Calculated properties

crystal & space group & case & method & isotropic ¹³C hyperfine coupling constant [MHz] & axial component b of the carbon-13 hyperfine tensor (A∥ = a + 2b) [MHz] & Voronoi spin population of the atom [electrons] & site-projected net spin of s character (PAW sphere) [electrons] & net p-electron spin within the atom's projector augmented-wave sphere [electrons] \\
\hline
4H-SiC & P63mc & Mg on Si's site next to interstitial F, 4H polytype, charge 0, spin 1/2, on the quasi-cubic site of Si, about Cs symmetry, nucleus: C with 4 Si at 1.86 to 1.89 Å, 2.92 Å from the atom with the most spin, mean of 2 alike & HSE06 hybrid DFT & 5.62 & 2.46 & 0.018 & 0.001 & 0.011 \\
C & Fd-3m & S on C's site next to S on C's site, charge -1, spin 1/2, about Cs symmetry, nucleus: C with 4 C at 1.43 to 1.60 Å and 1 S at 2.08 Å, 2.08 Å from the atom with the most spin & HSE06 hybrid DFT & 44.4 & 1.03 & 0.015 & 0.006 & 0.001 \\